Simulation summary

1. baddeleyite TiO2: DFT-PBE Ti-site bond length averaged over the 7 nearest neighbours 2.046 Å